First-principles data

1. nickel copper phosphide (Ni₃Cu₂P₈) (P1̄, #2): r2SCAN meta-GGA calculated density 4.33 g/cm3, signed distance to the hull of all other phases (positive above) 170 meV atom⁻¹, atomisation energy per atom 3.93 eV atom⁻¹
2. W5Mo (Cmmm), (113) surface: r2SCAN+rVV10 surface energy 3.83 J m-2
3. Tl₂CuAuGe₂Te₆ (C2/c, #15): HSE06 hybrid DFT calculated energy band gap 0.76 eV
4. hafnium titanium indium boride (Hf₂TiInB₄) (P6̄m2, #187): DFT (PBEsol) calculated energy band gap 0.00 eV
5. titanium nitride fluoride (Pmmn, #59): r2SCAN+rVV10 bulk elastic modulus 84 GPa
6. Lu₃AlB₂TeO₁₂ (R3, #146), temperature: 300: Boltzmann equation in PET-MAD, on a structure that the potential relaxed and DFT didn't mean phonon thermal conductivity κ_ph at 300 K from the Peierls-Boltzmann equation with a learned interatomic potential 6.98 W m⁻¹ K⁻¹, κ_ph at 300 K along the most thermally conductive direction, from the BTE using a machine learning potential (MLP) 7.56 W m⁻¹ K⁻¹, lattice contribution to the thermal conductivity at 300 K, minimized over direction (Boltzmann equation, ML interatomic potential) 5.80 W m⁻¹ K⁻¹, κ_ph anisotropy ratio (max/min, 300 K, MLFF + BTE) 1.30, orientation-averaged phonon thermal conductivity at 300 K excluding phonon-isotope scattering (BTE with MLIP force constants) 7.01 W m⁻¹ K⁻¹, mean frequency-normalised phonon linewidth at 300 K from MLIP-based Boltzmann transport 1.23 %
7. Te3Se3 (R3), (0001) surface: r2SCAN+rVV10 surface energy 0.29 J m-2
8. zinc cobalt sulfide (ZnCo₃S₄) (P4̄m2, #115): r2SCAN meta-GGA calculated density 4.20 g/cm3, signed distance to the hull of all other phases (positive above) 12 meV atom⁻¹, atomisation energy per atom 4.05 eV atom⁻¹
9. Ca2Th4P5 (R-3m): r2SCAN meta-GGA lowest plasma energy E_p over electric-field directions 1.40 eV, ratio of the second-largest to the largest principal plasma energy 1, solar absorptance of a flat surface 55 %, visible light transmittance of a film 200 nm thick 1 %, localized surface plasmon resonance quality factor −ε_1/ε_2 at 555 nm 0.00, R(555 nm) 24 %
10. kesterite AZTS: HSE06 hybrid DFT calculated energy band gap 1.64 eV
11. MgIn₃Sb₃Te (R3m, #160): r2SCAN+rVV10 net spin moment 0.00 μB/atom
12. Na₆Cu₃MnTi₂O₁₂ (C2/m, #12): r2SCAN+U atomic volume 10.5 Å^3/atom